| Crystal | Method | Eckart tunneling coefficient of the highest-lying transition state at 100 °C | Eckart tunneling coefficient of the highest-lying transition state at 200 °C | Eckart tunneling coefficient of the highest-lying transition state at 300 °C | Eckart tunneling coefficient of the highest-lying transition state at 400 °C |
|---|---|---|---|---|---|
| gas-phase protolysis Si(CH3)(N(CH3)2)(NH2)2 + NH3 → Si(N(CH3)2)(NH2)3 + CH4 | ωB97M-V//ωB97X-D3(BJ) | 2.9 | 1.8 | 1.5 | 1.3 |